When I2 Pb1 (P-3m1) is measured, the formation enthalpy is -175.48 kJ/mol (298 K). When tetragonal I2 Pb1 in I41/amd is calculated with r2SCAN+rVV10, the ΔE_f is -0.68 eV atom⁻¹. When Na6Li6MgO7 in R-3 is calculated with r2SCAN+rVV10, the ΔE_f is -1.66 eV atom⁻¹. When rhombohedral Bi3 C4 Cs1 Zr6 in R-3m is calculated with r2SCAN meta-GGA, the ΔE_f is -0.85 eV atom⁻¹. When orthorhombic As3 Sb1 Ta4 in Pmm2 is calculated with r2SCAN+rVV10, the ΔE_f is -0.46 eV atom⁻¹. When tetragonal Al2 Cu1 Sc1 in P4/mmm is calculated with r2SCAN meta-GGA, the ΔE_f is -0.36 eV atom⁻¹. When orthorhombic Nb1 Ru1 Si2 in Pnma is calculated with r2SCAN meta-GGA, the ΔE_f is -0.66 eV atom⁻¹. When YSc2Ga4 in I4/mmm is calculated with r2SCAN meta-GGA, the ΔE_f is -0.67 eV atom⁻¹. We ran r2SCAN meta-GGA on tetragonal Pd17 Tl7 in P4/mmm and found that its ΔE_f is -0.21 eV atom⁻¹. We ran r2SCAN meta-GGA on KCa3Pb3Cl13 in R3 and found that its ΔE_f is -2.06 eV atom⁻¹. We ran r2SCAN+D4 on monoclinic Hf1 Te3 in P21/m and found that its ΔE_f is -0.73 eV atom⁻¹. We ran r2SCAN meta-GGA on triclinic Gd2 Ge2 O7 in P1 and found that its ΔE_f is -2.77 eV atom⁻¹. When hexagonal Y2O2S in P-3m1 is calculated with r2SCAN meta-GGA, the ΔE_f is -3.52 eV atom⁻¹. We ran r2SCAN meta-GGA on tetragonal C5 N18 Na2 Th8 in I4/mmm and found that its ΔE_f is -1.19 eV atom⁻¹. We ran r2SCAN+rVV10 on Cd5I8 in P2/m and found that its ΔE_f is -0.62 eV atom⁻¹. We ran HSE06 hybrid DFT on Y11AgNb3ReO28 in P1 and found that its ΔE_f is -3.17 eV atom⁻¹. When orthorhombic Al1 La2 O6 Y1 in Cmc21 is calculated with r2SCAN+rVV10, the ΔE_f is -3.70 eV atom⁻¹. When cubic Be4 Co1 Si1 in F-43m is calculated with r2SCAN meta-GGA, the ΔE_f is -0.15 eV atom⁻¹. We ran r2SCAN+rVV10 on Sn4TeS3 in R3 and found that its ΔE_f is -0.39 eV atom⁻¹. We ran r2SCAN+rVV10 on hexagonal Ru2 Sn1 Zn1 in P63/mmc and found that its ΔE_f is 0.05 eV atom⁻¹. When orthorhombic Ga2 Ge1 N4 Zn1 in Pmn21 is calculated with HSE06 hybrid DFT, the ΔE_f is -0.41 eV atom⁻¹. We ran r2SCAN meta-GGA on TiV2C2 in Fddd and found that its ΔE_f is -0.69 eV atom⁻¹. We ran r2SCANh on tetragonal Au1 In1 S16 Zn14 in I-42m and found that its ΔE_f is -0.93 eV atom⁻¹. When orthorhombic Ba3 O7 Sr4 in Immm is calculated with r2SCAN meta-GGA, the ΔE_f is -2.85 eV atom⁻¹. We ran r2SCAN+rVV10 on rhombohedral Cd4 Mg1 O5 in R-3m and found that its ΔE_f is -1.62 eV atom⁻¹. We ran r2SCAN+rVV10 on trigonal Ge1 Te4 Zn2 in P-3m1 and found that its ΔE_f is -0.15 eV atom⁻¹. We ran r2SCAN meta-GGA on orthorhombic N18 Nb1 Ta1 V16 in Amm2 and found that its ΔE_f is -1.33 eV atom⁻¹. When hexagonal Hf2 N1 Tl1 in P63/mmc is calculated with r2SCAN meta-GGA, the ΔE_f is -1.00 eV atom⁻¹. When triclinic Co8 Ge13 Te11 in P1 is calculated with r2SCAN meta-GGA, the ΔE_f is -0.11 eV atom⁻¹. When kagome metal CsTi3Bi5 is calculated with r2SCAN+rVV10, the ΔE_f is -0.39 eV atom⁻¹. When triclinic Be1 Bi7 Cu1 Pd15 in P1 is calculated with r2SCAN meta-GGA, the ΔE_f is -0.20 eV atom⁻¹. When cubic Ca3 Cd1 F8 in Pm-3m is calculated with r2SCAN meta-GGA, the ΔE_f is -3.82 eV atom⁻¹. We ran HSE06 hybrid DFT on kotoite-type Cd3(BO3)2 and found that its ΔE_f is -1.79 eV atom⁻¹.